| compound | symmetry | case | method | remark | result |
|---|---|---|---|---|---|
| YPt4Al3 | R-3m | - | r2SCAN meta-GGA | - | colour CIELAB (L*) 85; colour CIELAB (a*) -3; colour CIELAB (b*) 7; colour CIELAB (C*) 7 |
| K4MnSc3Te8 | R-3m | - | r2SCAN+rVV10 | - | sizes of spin moments (with spin-orbit coupling, Mn) 4.26 μB; net spin moment (with spin-orbit coupling) 4.11 μB per formula unit |
| Y4RuZn3 | P4/mmm, No. 123 | - | r2SCAN meta-GGA | - | electrons per atom (filled shells, Y 4d) 2.4; band centre from the Fermi level (filled shells, Y 4d) -1.77 eV; electrons per atom (filled shells, Ru 4d) 7.5; band centre from the Fermi level (filled shells, Ru 4d) -1.71 eV; electrons per atom (filled shells, Zn 3d) 9.9; band centre from the Fermi level (filled shells, Zn 3d) -7.21 eV |
| NiHfTeO6 | P-31c, No. 163 | - | r2SCAN+U | - | largest spin moment within a sphere 1.76 μB; mean spin splitting in the top 1 eV of filled states 0.018 eV; mean spin splitting in the bottom 1 eV of empty states 0.020 eV; best other order less best altermagnet 1.1 meV per magnetic atom |
| La2Fe2P2N | C2/m, No. 12 | - | r2SCAN meta-GGA | - | field gradient Vzz (La) -3.72 ×10²¹ V/m²; field gradient's asymmetry (La) 0.48; quadrupole coupling size (La) 18.5 MHz; highest NQR line (La) 3.88 MHz; field gradient Vzz (Fe) 2.27 ×10²¹ V/m²; field gradient's asymmetry (Fe) 0.67 |
| Nb7Fe3B8 | P6/mmm, No. 191 | - | r2SCAN meta-GGA | - | nearest neighbours (B–B) 1.82 Å; nearest neighbours (Fe–B) 2.36 Å; nearest neighbours (Nb–B) 2.40 Å |
| MgAl2SnO6 | R3 | - | r2SCAN meta-GGA | - | field gradient Vzz (Mg) 0.98 ×10²¹ V/m²; field gradient's asymmetry (Mg) 0.00; quadrupole coupling size (Mg) 4.72 MHz; highest NQR line (Mg) 1.42 MHz; field gradient Vzz (Sn) 5.67 ×10²¹ V/m²; field gradient's asymmetry (Sn) 0.00 |
| SrSnCl4 | I-4m2, No. 119 | 119Sn Mössbauer spectrum | r2SCAN+rVV10 | - | isomer shift against CaSnO3 or SnO2 (Sn) 4.30 mm/s; quadrupole splitting (Sn) 0.08 mm/s; field gradient Vzz (Sn) -0.93 ×10²¹ V/m²; field gradient's asymmetry (Sn) 0.00 |
| C15H8BrNS2 | P-1, No. 2 | - | r2SCAN+rVV10 | - | mean Bader charge (C) 0.02 e; mean Bader charge (H) 0.06 e; mean Bader charge (N) -1.27 e; mean Bader charge (S) 0.28 e; mean Bader charge (Br) -0.09 e |
| Zr2CuZn | P4/mmm | - | r2SCAN meta-GGA | - | colour CIELAB (L*) 79; colour CIELAB (a*) -1; colour CIELAB (b*) 7; colour CIELAB (C*) 7 |
| CaIr2B2 | Fddd, No. 70 | - | r2SCAN meta-GGA | - | unscreened plasma energy of free electrons 2.50 eV; least unscreened plasma energy over polarisations 2.04 eV; lowest plasmon 15.16 eV; sunlight absorbed by an opaque piece 54 %; daylight through a 10 nm film 32 %; width of hyperbolic range 0.00 eV |
| Ca4AgGa | P4/mmm | - | r2SCAN meta-GGA | - | elastic constant (C11) 57.3 GPa; elastic constant (C12) 11.4 GPa; elastic constant (C13) 18.4 GPa; elastic constant (C33) 41.3 GPa; elastic constant (C44) 18.4 GPa; elastic constant (C66) 15.4 GPa |
| PaCo3P | I4mm, No. 107 | - | r2SCAN meta-GGA | - | states at the Fermi level 0.53 per eV per atom |
| CuSeF | C2/m, No. 12 | - | r2SCAN+rVV10 | - | field gradient Vzz (F) 4.19 ×10²¹ V/m²; field gradient's asymmetry (F) 0.84 |
| Y3InGe2 | Pnma, No. 62 | - | r2SCAN meta-GGA | - | mean Bader charge (Y) 1.50 e; mean Bader charge (In) -0.87 e; mean Bader charge (Ge) -1.81 e |
| Hf4ZnInC2 | P-6m2, No. 187 | - | r2SCAN meta-GGA | metallic, and in good metals electrons carry most of the heat | bulk over shear modulus 1.72; longitudinal sound speed 4.63 km/s; transverse sound speed 2.65 km/s; mean sound speed 2.95 km/s; Debye temperature 341 K; minimum lattice thermal conductivity 0.84 W/(m K) |